Formula	Symmetry	Case	Functional	Remark	Result
orthorhombic silicon carbodiimide nitride	Aea2	substitutional Br impurity at the N site, on the 8b site with 1 C neighbours at a mean 1.21 Å, with the pure elements as reservoirs	HSE	not checked against measurements	formation energy for EF in the middle of the band gap 2.15 eV; ground-state defect charge for EF − EV = Eg/2 0.00 e; defect formation energy of the +2 charge state for EF at the valence band edge 0.98 eV; defect formation energy of the 0 charge state for EF at the valence band edge 2.15 eV
cassiterite (tin dioxide)	-	substitutional In impurity at the Sn site complexed with a substitutional In impurity at the Sn site, charge +1, spin 3/2, about C1 symmetry, nucleus: In with 6 O at 2.06 to 2.29 Å, part of the defect, 2.22 Å from the atom with the most spin	PBEsol on HSE06 geometries	a lower, rearranged state exists; a state with opposed spins is lower; the ground state is unsure; not a gapped ground state in this method; the isotropic part lacks core polarization	isotropic hyperfine coupling constant a_iso for ¹¹⁵In -45.4 MHz; ¹¹⁵In dipolar hyperfine coupling T (A∥ = A_iso + 2T) -0.63 MHz
zinc-blende aluminum phosphide	-	interstitial Ni atom, neutral, 1e20 defects/cm³	PBEsol (partly with r2SCAN force constants) + T-matrix and Boltzmann transport	the same calculation in r2SCAN missed its lab check	thermal conductivity (lattice part, 200 K) 62.8 W m-1 K-1; thermal conductivity (lattice part, 400 K) 34.2 W m-1 K-1; thermal conductivity (lattice part, 600 K) 23.5 W m-1 K-1
zinc-blende gallium phosphide	-	substitutional As impurity at the Ga site, net spin 0 μB at charge +2 and 1 μB at charge +1	HISS	the same atoms are lower as another defect; such values missed their lab check	relaxation energy in charge state +2, from the equilibrium geometry of charge state +1 0.27 eV; Huang–Rhys factor in charge state +2, starting from the geometry of charge state +1 8.2; effective vibrational quantum ħΩ at charge +2 along the generalized coordinate Q between charge states +2 and +1 32 meV; relaxation energy in charge state +1, from the equilibrium geometry of charge state +2 0.27 eV; Huang–Rhys factor in charge state +1, starting from the geometry of charge state +2 8.7; effective vibrational quantum ħΩ at charge +1 along the generalized coordinate Q between charge states +2 and +1 31 meV
monoclinic Al7BN8	Cm	interstitial Cr atom, an ordered alloy, in the growth that favours it most, with chemical potentials relative to the elements of 0 eV for Cr	r2SCAN with HSE06 band edges	a lower state may be missing; an unsure finite-size correction; not checked against measurements	defect formation energy of the +5 charge state for EF at the valence band edge -2.78 eV; defect formation energy of the +4 charge state for EF at the valence band edge -3.41 eV; defect formation energy of the +3 charge state for EF at the valence band edge -3.53 eV
tetragonal SrTiO3	I4/mcm	Tc on Ti's site, charge +1, spin 1, about C1 symmetry, nucleus: O with 1 Tc at 1.97 Å, 1 Ti at 1.99 Å and 2 Sr at 2.69 to 2.70 Å, 1.97 Å from the atom with the most spin	HSE	some of the distortion may be the host's own	p-orbital spin population in the atom's PAW sphere 0.070 electrons
thermal ALD of IrAl on Al/Ir-terminated IrAl(110) from Ir(Me-amd)(CO)2, then AlCl3, then H2	-	doses: 10 Pa for 2 s then 100 Pa for 10 s then 100 Pa for 10 s, with 5 s purges, Me-amd: N,N'-dimethylacetamidinate	a mean-field microkinetic model on optB88-vdW//rev-vdW-DF2 (worse than guessing on published processes)	this model missed its lab check; growth from the precursor alone may be false; the precursor already loosens a ligand as it lands; the model has no sink for the precursor's carbon, so any that stays limits growth; unlimited, CVD-like growth from an endless supply of gas, off the film's composition, with solid C favoured	net growth per cycle (GPC) of Ir at 200 °C 17 atoms/nm²
H-covered Si(111)	-	reaction Si(SiH3)4(g) + H* → Si(SiH3)3* + SiH4(g) (exchange with a surface group; the two bonds swap partners) at a surface Si atom, 1.15 nm² cell	r2SCAN+rVV10	-	length of the newly formed Si-Si bond in the product 2.37 Å
reaction Al(CH3CH(CH2)CH3)3* → Al(CH3CH(CH2)CH3)2* + CH3CH(CH2)CH3* on Al-terminated θ-CuAl2(001) precovered with 1.6 dmap per nm²	-	1.83 nm² cell, dmap: 1-dimethylamino-2-propoxide	harmonic transition-state theory on RPBE//rev-vdW-DF2	the layer rearranges into a higher form than its reference, and a lower one may exist; an adsorbed state may be short-lived; it may split as it lands; the surface itself rearranges; may be too fast, as any rise to the separated fragments isn't counted; the reactant is unbound in this method, so this means little	base-10 logarithm of the forward reaction rate constant in s⁻¹ at 200 °C 3.2; base-10 logarithm of the forward reaction rate constant in s⁻¹ at 300 °C 4.7; base-10 logarithm of the forward reaction rate constant in s⁻¹ at 400 °C 5.7
hydroxylated monoclinic HfO2(-111), with 2.3 terminal OH and 2.3 bridging OH per nm²	-	band of the Hf-O stretch of OH bonded to Hf (one mode per cell) at the reacting site before the step O-H* + TaCl5 → O-TaCl4* + HCl, 1.3 nm² cell	rev-vdW-DF2	not checked against measurements; less sure, as it couples to atoms that were held	IR intensity per cell from the dynamic dipole normal to the surface 26 km/mol
α-cristobalite SiO2(101) with 4.9 Q³ silanols/nm²	-	Cl atom (in Cl3V; bonded to V) of the adsorbed product of the step O-H* + VCl4 → O-VCl3* + HCl, coverage 0.61 per nm²	HSE06 ΔSCF on r2SCAN+rVV10 geometries	its lab check passed, but had no case like this; the product may have lower forms	Cl 2p3/2 core-level binding energy (CLBE, from the surface's pre-adsorption vacuum level, aligned to one measured peak) 204.23 eV
vitreous Y2O3	-	reaction Y-O + HCl → Y-Cl + H-O of one molecule with one Y-O bond, lowest found in a search over such bonds	rev-vdW-DF2 on r2SCAN+rVV10 geometries	the same calculation in r2SCAN+rVV10 missed its lab check on reaction energies; a learned potential made the glass; the search is unsure in glasses with a metal; the attacked bond doesn't fully break; includes a lasting rearrangement of the glass; includes a settling of the glass itself	energy of the product minus that of the free molecule plus the empty glass -1.96 eV
the gas-phase addition MoO2(acac)2 + BH3 → MoH(O)(BH2O)(acac)2	-	acac: acetylacetonate	PW6B95-D3(BJ)//ωB97X-D3(BJ)	not checked against measurements	enthalpy of reaction at 298 K -63.5 kJ/mol
α-Al2O3	R-3c	Hf on Al's site next to Y on Al's site, charge 0, spin 1/2, about C3 symmetry	HSE	-	total spin population on the Al atoms 0.02 electrons; total spin population on the Hf atoms 0.52 electrons; total spin population on the O atoms 0.30 electrons; total spin population on the Y atoms 0.16 electrons
carbon-doped oxide (SiCOH) with one CH3 for every three Si (amorphous Si30C10O55H30 model)	-	reaction Si-O + HBr → Si-Br + H-O of one molecule with one Si-O bond, at one 1.62 Å bond picked for a low transition state, with the attacked Si bonded to 4 O, and the leaving O to 2 Si at an angle of 122° to the bond	PBE0-D3(BJ) on r2SCAN+rVV10 geometries	barely checked against measurements; the glass is a bond-switching model; probably about 0.2 eV too low, to judge by coupled cluster on molecules; the attacked bond doesn't fully break	TS energy (relative to the isolated molecule and bare glass) 0.63 eV; activation barrier ΔE‡ referenced to the molecule's most stable precursor state at the bond 1.11 eV
tetragonal Hf0.5Zr0.5O2:Ga,P (P42/nmc, 3.12% Ga and 3.12% P relative to all cations)	-	stress-free, one quasi-random Hf15Zr15GaPO64 cell	r2SCAN+rVV10	this method missed its lab check; the tetragonal cell is distorted, and is tetragonal only on average; linear only in small fields	average clamped static dielectric constant 44.0; minimum principal value of the static relative permittivity tensor at fixed strain 22.2; intermediate principal component of the static permittivity tensor (clamped) 53.2; greatest principal value of the static relative permittivity tensor at zero strain change 56.6
aqueous scission of the silicon–oxygen bond in SiF3-OSiH3 (a molecular model for SiO2) by H3PO4 in the presence of H3O⁺	-	3 further explicit waters, etchant at 1 mol/L, its parts already together, associative path	PBE0-D3(BJ)/SMD//B3LYP-D4	this method missed its lab check; the change with temperature is unreliable; rough, as its top isn't a saddle	log10 of the Eyring rate constant per bond (s⁻¹) at 80 °C and 1 M preassociated etchant 2.7; log10 of the Eyring rate constant per bond (s⁻¹) at 160 °C and 1 M preassociated etchant 2.8
bare cubic TaN(100), distorted	-	surface N atom (bonded to 5 Ta, and to Ru of the adsorbate; 0.8 Å below the adsorbate-free surface's top heavy atom) beside intact adsorbed RuO4, coverage 0.65 per nm²	r2SCAN+rVV10	the thin slab distorts; the surface is metastable, as it has a lower form; partly dissociated, with a bond stretched by over 18%; may be in another magnetic state; a bond of the surface opens	distance from N to its nearest bonded Ta neighbour 2.04 Å; maximum bond distance r_max(N–Ta) 2.22 Å; interatomic distance of the N-Ru bond (substrate to adsorbate) 2.56 Å
ordered Hf0.5Zr0.5O2	Pc	substitutional W impurity at the Hf site complexed with a substitutional Al impurity at the Hf site, polar orthorhombic phase, Hf and Zr in alternate (001) planes, charge -2, spin 3/2, about C1 symmetry, nucleus: Zr with 7 O at 2.04 to 2.24 Å, 3.39 Å from the atom with the most spin	DD-PBE0 on HSE06 geometries	not checked against measurements	⁹¹Zr quadrupole coupling constant CQ 16.3 MHz
gas-phase ion-pair formation e⁻ + Mn(EtCp)(OH) → Mn(OH)⁺ + EtCp⁻ + e⁻	-	-	ωB97M-V//ωB97X-D3(BJ)	not checked against measurements	thermochemical threshold at 0 K 8.97 eV
bare TiN(100)	-	Hf atom (bonded to 10 C and 2 Cl) of intact adsorbed HfCp2Cl2, coverage 0.86 per nm²	r2SCAN ΔSCF on r2SCAN+rVV10 geometries	not checked against measurements; a charge-transfer final state, so the main line may lie higher; less sure for a transition metal in a compound	core-level Hf 4f7/2 binding-energy shift (relative to Hf bonded to 2 Cl and 10 C in gaseous HfCp2Cl2, after adding the adsorbate-free surface's work function) -3.77 eV; final-state (screening) part of the Hf 4f7/2 shift (relative to Hf bonded to 2 Cl and 10 C in gaseous HfCp2Cl2, after adding the adsorbate-free surface's work function) -3.23 eV
2H-tungsten diselenide	-	Se-site vacancy complexed with a substitutional Nb impurity at the W site, 2H polytype, at the measured lattice, charge -1, atom: Nb with 5 Se at 2.54 to 2.57 Å and 4 W at 3.11 to 3.27 Å, part of the defect	PBEsol ΔSCF on r2SCAN geometries	such values missed their lab check, which had only other elements	Nb 3d core-level binding energy shift relative to substitutional Nb on the W site in charge state -1 0.08 eV
reaction Rh(EtCp)(CO)2* → Rh(EtCp)(CO)* + CO* on Rh(111) precovered with 10.2 O per nm²	-	1.57 nm² cell	harmonic transition-state theory on RPBE//rev-vdW-DF2	may be too fast, as any rise to the separated fragments isn't counted	log₁₀ of the reaction probability per gas-surface collision at 300 °C, without blocking by the layer -11.3
an O vacancy near the interface of amorphous Al2O3 on ZnO(11-20)	-	2.1 Å into the amorphous Al2O3 from interface 1, at a site bonded to 3 Al	HSE	one site in one model; one charge is only metastable; not converged with the cell's size; a charge may be bound only by the small cell; a lower structure may be missing; this method missed its lab check	thermodynamic charge transition level ε(+2/+1) referenced to the ZnO valence band maximum 4.51 eV; EC − Et (+2/+1, ZnO) -1.99 eV; +2/+1 CTL referenced to the VBM of amorphous Al2O3 4.38 eV; EC − Et (+2/+1, a-Al2O3) 1.06 eV